At the r²SCAN+rVV10 level, cubic TiN (100) covered by hexagonal AlB₂ (101̄2) shows a work of separation of 1.86 J/m², a shortest distance across of 1.55 Å and a contact potential of 2.14 eV.
At the r²SCAN+rVV10 level, Mo (110) in contact with rhombohedral perovskite-type LaAlO₃ (101̄4) (remark: this method failed a lab check: a work of adhesion's change between two substrates) shows a work of separation of 1.89 J/m², a work of adhesion (at most twice the metal's surface energy) of 1.89 J/m² and a contact angle of 116 degrees.